First-principles data

DFT-r2SCAN predicts that Mn2FeRuNi2Ga2 (#115) has a volume of 12.2 Å³ per atom.
MACE-MPA-0 (machine-learned potential) predicts that CsKCd2SbAs (#1) has a volume of 34.3 Å³ per atom.
DFT-r2SCAN gives ZrTi3N4H4 (I4mm) a volume of 10.1 Å³ per atom.
DFT-PBEsol gives Cr5Fe3 (#65) a volume of 11.0 Å³ per atom.
DFT-r2SCAN predicts that Cs2Ge3Te5 (#12) has a volume of 39.0 Å³ per atom.
DFT-PBEsol predicts that CaMg3Ti4O12 (#6) has a volume of 10.2 Å³ per atom.
DFT-PBEsol predicts that MgCd5Hg2Se8 (#8) has a volume of 28.1 Å³ per atom.
DFT-r2SCAN gives SrAlO3 (#221) a volume of 10.9 Å³ per atom.